We ran SevenNet-0 (machine-learned potential) on InGa₃P₂Sb₂ (R3m) (remark: without LO-TO splitting) and found that its top zone-centre optical mode is 344 cm^-1.